Simulation summary

A surface Ta atom (bonded to 10 Ta, and to Ru of the adsorbate; 0.1 Å above the adsorbate-free surface's top heavy atom; one of 2 alike) beside the adsorbed product of the step RuCp2 → Ru(C5H5)* + C5H5* on uncovered (110) face of tantalum (0.81 nm⁻² coverage) was studied in RPBE ΔSCF on r²SCAN+rVV10 geometries (remark: its lab check passed, but had no case like this; the product may have lower forms), where its core-level Ta 4f7/2 binding energy (from the Fermi level, calibrated to one measured line) equals 22.14 eV and its core-level Ta 4f7/2 binding-energy shift (relative to the substrate's own line) equals 0.57 eV.
A surface Ta atom (bonded to H and 3 N; level with the adsorbate-free surface's top heavy atom; one of 2 alike) beside reacted EtSH (split into C2H5 (on Ta), S (on Ta) and H (on Ta)) on bare θ-TaN(0001), ending in Ta (1.12 nm⁻² coverage) was studied in PBEsol ΔSCF on r²SCAN+rVV10 geometries (remark: its lab check passed, but had no case like this; the surface is metastable, as it has a lower form; its calibration, in a metal, may not carry over; other products may be lower), where its core-level Ta 4f7/2 binding energy (from the Fermi level, calibrated to one measured line) equals 22.65 eV.
Within HSE06 ΔSCF on r²SCAN+rVV10 geometries, a Ta atom (in C8H20N2OTa; bonded to 2 N and O, and to O of the surface) of the adsorbed product of the step O-Ta(NtBu)(NEt2)2* + H2O → O-Ta(NtBu)(NEt2)(OH)* + HNEt2 (earlier: Ta(NtBu)(NEt2)3 binds at O-H and loses NEt2 as HNEt2) on am-Ta$_{2}$O$_{5}$ with a surface OH concentration of 4.7 per nm² (0.79 nm⁻² coverage) (remark: its lab check passed, but had no case like this; one small patch, and a learned potential made the glass; the surface is metastable, as it has a lower form; its calibration, in a metal, may not carry over; the product may have lower forms; less sure for a transition metal in a compound) is found to have a core-level Ta 4f7/2 binding energy (from the vacuum level of the adsorbate-free surface, calibrated to one measured line) of 29.46 eV.